DFT results

When tetragonal (P42/nmc) Hf0.5Zr0.5O2 with Ge on 9.38% of the cation sites (stress-free, one quasi-random Zr15Hf14Ge3O64 cell) is calculated with DFT (LDA) (remark: the same calculation in r2SCAN+rVV10 missed its lab check; functionals disagree widely), the mean static dielectric constant at fixed strain is 30.8, the ε_min^S (static, smallest principal value) is 27.0, the median principal value of the static relative permittivity tensor, constant strain is 29.0 and the greatest principal value of the static relative permittivity tensor at zero strain change is 36.4. When the perovskite polymorph of SrTiO3 ((001) epilayer, biaxial strain -2%, SG I4cm, pseudocubic a ≤ b, single domain, T = 0 K, const. strain) is calculated with DFT (LDA) (remark: the same calculation in r2SCAN+rVV10 missed its lab check; the cell is polar, so this may be a frozen ferroelectric's response; omits the quantum motion that keeps real SrTiO3 non-polar), the avg. static dielectric constant κ is 95.6, the static dielectric constant ε_s normal to the film plane is 92.7, the static ε_r (E ∥ a) is 97.1, the b-axis static dielectric constant is 97.1 and the static ε_r along c is 92.7. We ran DFT-PBEsol on vacancy-compensated Be-doped Pca2₁ ZrO2, Be on 3.12% of cation sites and vacancies on 1.56% of O sites ((111) layer biaxially strained by 0%, one Zr31BeO63 quasirandom cell, no configurational averaging) (remark: not checked against measurements) and found that its mean static dielectric constant at fixed strain is 28.9, its static relative permittivity ε_r along the film normal at constant strain is 33.8, its mean electronic dielectric constant is 5.42, its static dielectric constant for E ∥ a (long axis), clamped cell is 23.3, its strain-clamped static dielectric constant ε_bb is 29.4 and its low-frequency dielectric constant along [001], the polar axis, at constant strain is 33.9. We ran DFT (LDA) on polar orthorhombic (Pca21) Hf0.5Zr0.5O2 with Ho on 6.25% of the cation sites and compensating vacancies on 1.56% of the O sites (stress-free, one quasi-random Hf15Zr15Ho2O63 cell) and found that its mean static dielectric constant at fixed strain is 22.8, its static dielectric constant for E ∥ a (long axis), clamped cell is 19.9, its strain-clamped static dielectric constant ε_bb is 24.4 and its low-frequency dielectric constant along [001], the polar axis, at constant strain is 24.1. When anatase TiO2 with 1 Pb for Ti and 1 O vacancy in 8 formula units (lowest arrangement found, stress-free, space group Cm, the ideal anatase cell's axes a ≤ b, single domain at 0 K and fixed strain) is calculated with DFT-PBEsol (remark: the same calculation in r2SCAN+rVV10 missed its lab check; the anatase cell is partly reconstructed; the cell is polar, so this may be a frozen ferroelectric's response), the avg. static dielectric constant κ is 33.7, the static ε_r (E ∥ a) is 42.3, the b-axis static dielectric constant is 34.5 and the static ε_r along c is 24.2. When a superlattice of alternating (001) layers of anatase TiO2 and SnO2 (3 and 1 cation planes in turn, stress-free, space group P-4m2, the ideal anatase cell's axes a ≤ b, single domain at 0 K and fixed strain) is calculated with DFT (LDA) (remark: the same calculation in r2SCAN+rVV10 missed its lab check), the avg. static dielectric constant κ is 40.0, the cross-plane static dielectric constant κ is 17.9, the static ε_r (E ∥ a) is 51.1, the b-axis static dielectric constant is 51.1 and the static ε_r along c is 17.9. We ran DFT (r2SCAN) on Pca2_1 ZrO2:(Al,Ge) with 6.25% Al and 3.12% Ge on the cation sublattice and 1.56% charge-compensating V_O on the O sublattice (unstressed, disorder represented by a single Zr29Al2GeO63 quasirandom cell) (remark: the polar phase is strongly distorted) and found that its mean static dielectric constant at fixed strain is 31.0, its static dielectric constant for E ∥ a (long axis), clamped cell is 20.4, its strain-clamped static dielectric constant ε_bb is 30.8 and its low-frequency dielectric constant along [001], the polar axis, at constant strain is 41.7. We ran DFT (LDA) on vacancy-compensated Ba-doped Pca2₁ Hf0.5Zr0.5O2, Ba on 3.12% of cation sites and vacancies on 1.56% of O sites ((111) layer biaxially strained by -3%, one Zr16Hf15BaO63 quasirandom cell, no configurational averaging) (remark: not checked against measurements) and found that its mean static dielectric constant at fixed strain is 22.4, its static relative permittivity ε_r along the film normal at constant strain is 23.8, its mean electronic dielectric constant is 5.35, its static dielectric constant for E ∥ a (long axis), clamped cell is 19.1, its strain-clamped static dielectric constant ε_bb is 22.4 and its low-frequency dielectric constant along [001], the polar axis, at constant strain is 25.7. We ran hybrid DFT (HSE06) on monoclinic (P21/c) Hf0.5Zr0.5O2 with Nb on 12.5% of the cation sites and N on 6.25% of the anion sites (stress-free, one quasi-random Hf14Zr14Nb4O60N4 cell) and found that its mean static dielectric constant at fixed strain is 20.4, its ε_min^S (static, smallest principal value) is 16.4, its median principal value of the static relative permittivity tensor, constant strain is 21.7 and its greatest principal value of the static relative permittivity tensor at zero strain change is 23.1. We ran hybrid DFT (HSE06) on Sc/F co-substituted polar orthorhombic ZrO2, Sc at 6.25% of the cation sublattice and F at 3.12% of the anion sublattice (unstressed, disorder represented by a single Zr30Sc2O62F2 quasirandom cell) and found that its mean static dielectric constant at fixed strain is 24.0, its static dielectric constant for E ∥ a (long axis), clamped cell is 20.5, its strain-clamped static dielectric constant ε_bb is 25.5 and its low-frequency dielectric constant along [001], the polar axis, at constant strain is 25.9. We ran DFT (r2SCAN) on tetragonal (P42/nmc) ZrO2 with Ge on 12.5% of the cation sites, with the dopants filling adjacent cation planes in turn, normal to the polar phase's a axis (stress-free, Zr28Ge4O64 cell) (remark: the same calculation in r2SCAN+rVV10 missed its lab check; the tetragonal cell is distorted, and is tetragonal only on average) and found that its mean static dielectric constant at fixed strain is 38.2, its ε_min^S (static, smallest principal value) is 20.8, its median principal value of the static relative permittivity tensor, constant strain is 45.6 and its greatest principal value of the static relative permittivity tensor at zero strain change is 48.2. We ran DFT (LDA) on polar orthorhombic (Pca21) HfO2 with Sr on 3.12% of the cation sites and compensating vacancies on 1.56% of the O sites ((001) film at -2% biaxial strain, one quasi-random Hf31SrO63 cell) (remark: not checked against measurements) and found that its mean static dielectric constant at fixed strain is 20.0, its static relative permittivity ε_r along the film normal at constant strain is 21.1, its mean electronic dielectric constant is 5.12, its static dielectric constant for E ∥ a (long axis), clamped cell is 17.9, its strain-clamped static dielectric constant ε_bb is 20.9 and its low-frequency dielectric constant along [001], the polar axis, at constant strain is 21.1. When the perovskite polymorph of CaHfO3 ((001) epilayer, biaxial strain +3%, SG P21/m, pseudocubic a ≤ b, single domain, T = 0 K, const. strain) is calculated with r2SCAN+rVV10 with PBEsol's Born charges and ε∞ (remark: not checked against measurements), the avg. static dielectric constant κ is 50.2, the static dielectric constant ε_s normal to the film plane is 21.5, the static ε_r (E ∥ a) is 41.4, the b-axis static dielectric constant is 87.9 and the static ε_r along c is 21.5. When the monoclinic P21/c phase of Hf0.5Zr0.5O2 with 12.5% substitutional W on the cation sublattice, compensated by vacancies on 6.25% of the same sublattice (unstressed, disorder represented by a single Zr14Hf12W4O64 quasirandom cell) is calculated with DFT-PBEsol, the mean static dielectric constant at fixed strain is 20.1, the ε_min^S (static, smallest principal value) is 17.6, the median principal value of the static relative permittivity tensor, constant strain is 20.7 and the greatest principal value of the static relative permittivity tensor at zero strain change is 22.0. When vacancy-compensated Mn-doped Pca2₁ ZrO2, Mn on 3.12% of cation sites and vacancies on 1.56% of O sites (unstressed, disorder represented by a single Zr31MnO63 quasirandom cell) is calculated with DFT-PBEsol, the mean static dielectric constant at fixed strain is 26.3, the static dielectric constant for E ∥ a (long axis), clamped cell is 22.5, the strain-clamped static dielectric constant ε_bb is 28.2 and the low-frequency dielectric constant along [001], the polar axis, at constant strain is 28.2. We ran DFT-PBEsol on the 4-formula-unit SrTiO3 perovskite supercell with 1 Zr substituted for Ti (monodomain (110) film commensurately strained to SrRuO3, P1 phase, a ≤ b in pseudocubic notation, fixed-strain conditions at 0 K) (remark: the same calculation in r2SCAN+rVV10 missed its lab check; a very soft mode makes the permittivity uncertain normal to the film; for one orientation of the dopants; the cell is polar, so this may be a frozen ferroelectric's response; omits the quantum motion that keeps real SrTiO3 non-polar) and found that its avg. static dielectric constant κ is 85.5, its static dielectric constant ε_s normal to the film plane is 110, its static ε_r (E ∥ a) is 86.6, its b-axis static dielectric constant is 101 and its static ε_r along c is 68.9.